DFT results

Within rev-vdW-DF2, an atomically thin sheet of GeSb2SeTe3 (R3m, no. 160) (1-layer) (remark: doubtful) is found to have an ionisation energy of 4.61 eV.

Within rev-vdW-DF2, an atomically thin sheet of Sn2ReWS8 is found to have an E_form of -0.29 eV per atom.

A slab cut parallel to the (110) plane of RuZr (≈11 Å thick, Ru → Co substitution at the outermost Ru sites) was studied in DFT (PBEsol), where its near-Fermi-level density of states (DOS, window half-width ≈ 0.2 eV) equals 0.564 states/eV per atom.

In2GaAl2As5 (Cm, no. 8) was studied in HSE06@PBE, where its computed Eg equals 1.30 eV.